| crystal | system | functional | remark | total electron impact ionisation cross-section at 70 eV [Å²] | total electron impact ionisation cross-section at 100 eV [Å²] | total electron impact ionisation cross-section at 200 eV [Å²] | total electron impact ionisation cross-section at 500 eV [Å²] | total electron impact ionisation cross-section at 1000 eV [Å²] |
|---|---|---|---|---|---|---|---|---|
| gaseous GeI3 | name: triiodogermyl radical | binary-encounter-Bethe (BEB) theory on Hartree-Fock orbitals with an ωB97M-V threshold | not checked against measurements | 18.3 | 16.6 | 11.9 | 6.46 | 3.79 |
| gaseous RhO2 | name: rhodium dioxide | binary-encounter-Bethe (BEB) theory on Hartree-Fock orbitals with an ωB97M-V threshold | not checked against measurements; its ionization threshold is unsure; Hartree-Fock's electronic state may differ from DFT's | 6.62 | 6.86 | 6.03 | 3.87 | 2.43 |
| gaseous InCl(OMe) | name: chloro(methoxo)indium | binary-encounter-Bethe (BEB) theory on Hartree-Fock orbitals with an ωB97M-V threshold | not checked against measurements | 11.2 | 11.1 | 9.09 | 5.54 | 3.43 |
| gaseous SnBr3 | name: tin tribromide | binary-encounter-Bethe (BEB) theory on Hartree-Fock orbitals with an ωB97M-V threshold | not checked against measurements | 15.1 | 14.0 | 10.3 | 5.73 | 3.39 |